## amorphous SiO<sub>2</sub> with 4.1 OH per 100 Å² of surface, reaction O-H* + ZrCp(NMe2)3 → O-Zr(C5H5)(NMe2)2* + HNMe2 (with further changes of bonds; ZrCp(NMe2)3 = (cyclopentadienyl)tris(dimethylamido)zirconium), at a gas pressure of 10 Pa, in a 1.45 nm² simulation cell
transition-state theory on optB88-vdW//r²SCAN+rVV10 results
remark: r2SCAN+rVV10 missed its lab check on sticking probabilities; an upper limit; no saddle was found; one patch of a glass that a learned potential made; other bonds change too; the slab has a lower form
log10(r<sub>net</sub> / s⁻¹) per site at 150 °C, competing reactions neglected: 4.2
log10(r<sub>net</sub> / s⁻¹) per site at 250 °C, competing reactions neglected: 4.1
log10(r<sub>net</sub> / s⁻¹) per site at 350 °C, competing reactions neglected: 4.1
log10(r<sub>net</sub> / s⁻¹) per site at 450 °C, competing reactions neglected: 4.1